| Crystal | Space group | System | Method | Result |
|---|---|---|---|---|
| monoclinic HfO2 | P21/c | Al on Hf's site next to a vacancy of O, charge 0, spin 1/2, on the O site with 3 Hf at a mean 2.08 Å, about C1 symmetry, nucleus: O with 3 Hf at 2.06 to 2.10 Å, 2.1 Å from the atom with the most spin | DD-PBE0 on HSE06 geometries | ¹⁷O A_iso -7.20 MHz; ¹⁷O axial hyperfine parameter b with A∥ = a + 2b -3.33 MHz; ¹⁷O quadrupole coupling constant -1.26 MHz; atomic spin population (Voronoi partitioning) 0.053 electrons |
| quartz (silicon(IV) oxide) | P3_221 | F–vacancy defect pair (F_O–V_Si), charge 0, spin 1/2, about C1 symmetry, nucleus: O with 1 Si at 1.65 Å, with the most spin | hybrid DFT (HSE06) | ¹⁷O A_iso -38.2 MHz; ¹⁷O axial hyperfine parameter b with A∥ = a + 2b -135 MHz; ¹⁷O quadrupole coupling constant -15.7 MHz; quadrupolar asymmetry parameter ηQ 0.47; atomic spin population (Voronoi partitioning) 0.924 electrons; atomic s spin population ρs (PAW sphere) 0.012 electrons |
| sapphire (aluminum(III) oxide) | - | interstitial N atom, charge 0, spin 1/2, about C1 symmetry, nucleus: O with 4 Al at 1.83 to 2.08 Å, 2.35 Å from the atom with the most spin | PBEsol on HSE06 geometries | ¹⁷O A_iso -15.0 MHz; ¹⁷O axial hyperfine parameter b with A∥ = a + 2b -6.24 MHz; atomic spin population (Voronoi partitioning) 0.037 electrons |